First-principles data

When a sheet of Ge2STe (Pmc21) (1 layer) is calculated with HISS, the computed band gap is 1.51 eV.
We ran DFT (PBEsol) on Ge5SSe5 (Cm) and found that its computed band gap is 0.00 eV.